First-principles data

We ran HSE06@PBE on ordered AlTa$_{0.5}$Nb$_{0.5}$O$_{4}$ in Pnc2, #30 and found that its calculated smallest direct gap is 5.031 eV.
We ran r2SCAN on Ca$_{5}$ZnO$_{6}$ in P$\bar{6}$m2, #187 and found that its calculated smallest direct gap is 2.979 eV.
When ordered AlP$_{0.5}$Sb$_{0.5}$ in R3m, #160 is calculated with HSE06, the calculated smallest direct gap is 1.050 eV.
We ran GLLB-SC on SrO$_{2}$ in I4/mmm, #139 and found that its calculated smallest direct gap is 5.814 eV.
We ran PBEsol on In4HfGeSi2O14 in Cm and found that its calculated smallest direct gap is 2.502 eV.
We ran PBE on YLuSc$_{2}$O$_{6}$ in P$\bar{6}$m2, #187 and found that its calculated smallest direct gap is 3.172 eV.
We ran PBE on Li$_{2}$Co$_{3}$NbO$_{8}$ in P6$_{3}$mc, #186 (+2.4% [11$\bar{2}$0] uniaxial strain, lateral dimensions fixed) (remark: doubtful) and found that its calculated smallest direct gap is 0.802 eV.
We ran PBEsol on Ba$_{2}$LaNbO$_{6}$ in C2/m, #12 (biaxial ε$_{∥}$ = +2%, (001) plane) and found that its calculated smallest direct gap is 3.184 eV.
We ran LDA on BeCd$_{4}$Zn$_{3}$Se$_{8}$ in Pm, #6 and found that its calculated smallest direct gap is 0.811 eV.
We ran PBE on BeGeP2 in P3m1 (remark: doubtful: the gap is so narrow that the bands may be crossed or inverted) and found that its calculated smallest direct gap is 0.405 eV.
When 4H-ZnS (biaxial ε$_{∥}$ = -0.75%, (0001) plane) is calculated with PBE, the calculated smallest direct gap is 2.068 eV. Measurements on unstrained ZnS (4H, P63mc) find a band gap of 3.85 eV.
When ZnSn2GeO4 in Cm is calculated with GW (G₀W₀@PBEsol), the calculated smallest direct gap is 1.956 eV.